Formula  Case  Method  Remark  Result
amorphous In-Ga-Zn oxide (In:Ga:Zn = 2:2:1)  In atom (bonded to 5 O at 2.07 to 2.28 Å), defect-free, quenched sample 2  HSE06 on r2SCAN geometries  such values missed their lab check, which had only other elements; a learned potential made the glass; the sign means little, as η is near 1  ¹¹⁵In NQCC (C_Q) -253 MHz
a-InGaZnO4 at a low density of 5.24 g/cm³  In atom (bonded to 4 O; 2.98 Å from the defect) at an O vacancy (charge +2; the missing O was bonded to 1 In and 2 Ga; nearest metals Ga at 1.9 Å, Ga at 2.0 Å, In at 2.6 Å, In at 3.0 Å and Zn at 3.5 Å)  LAK on r2SCAN geometries  such values missed their lab check, which had only other elements; a learned potential made the glass  ¹¹⁵In NQCC (C_Q) -158 MHz
amorphous indium gallium oxide with an atomic In:Ga ratio of 1:1  In atom (with a share of the trapped electrons; neighbours O at 2.15, 2.23, 2.31, 2.48, 2.56 and 2.58 Å; nearest metal In at 2.87 Å; 3.04 Å from the defect) at interstitial H (charge -1; as a hydroxyl; nearest metals In at 2.7 Å, In at 2.7 Å, Ga at 2.9 Å, In at 3.0 Å and In at 3.0 Å)  r2SCAN  such values missed their lab check, which had only other elements; a learned potential made the glass; metals trap two of the electrons, and in HSE06 such forms are almost never as stable as charge +1  ¹¹⁵In NQCC (C_Q) -319 MHz; asymmetry ηQ of the quadrupole coupling tensor 0.33
amorphous In-Ga oxide (In:Ga = 2:1)  In atom (neighbours O at 2.11, 2.20, 2.22, 2.22 and 2.32 Å; H at 1.94 Å; nearest metal Ga at 3.06 Å; 1.94 Å from the defect) at an O vacancy holding one H (charge +1; as H on metal; the missing O was bonded to 3 In and 1 Ga; nearest metals In at 2.1 Å, Ga at 2.1 Å, In at 2.4 Å, In at 2.6 Å and In at 3.3 Å)  r2SCAN  such values missed their lab check, which had only other elements; a learned potential made the glass; the sign means little, as η is near 1  ¹¹⁵In NQCC (C_Q) -111 MHz; asymmetry ηQ of the quadrupole coupling tensor 0.92